Computed values

Within hybrid DFT (HSE06), MgO (No. 221) is found to have a computed energy gap of 4.19 eV. As measured, MgO (magnesia, Fm-3m) has a band gap of 7.8 eV.

GeI₂Br₂ (No. 15) was studied in hybrid DFT (HSE06), where its computed energy gap equals 3.12 eV.